MS2 predicts that orthorhombic F6LiMg2Na (Amm2, no. 38) has a conduction-band effective mass of 0.57 m0.